Simulation summary

a mean-field microkinetic model on optB88-vdW//rev-vdW-DF2 (worse than guessing on published processes) predicts that thermal (plasma-free) ALD of Mo on Mo(110), MoI₄ + SiH₄ chemistry (doses: 10 Pa for 2 s then 100 Pa for 10 s, with 5 s purges) (remark: this model missed its lab check; self-limited growth, with solid MoSi2 favoured) has a net GPC (Mo, 100 °C) of 2.4 atoms/nm².